First-principles data

Br5IInRb2Sc [P1] was studied in HSE (remark: doubtful: it includes the strain energy of another functional's geometry), where its formation energy referenced to the R-3 phases of Rb2ScInI6 and Rb2ScInBr6 equals -2.927 meV/atom.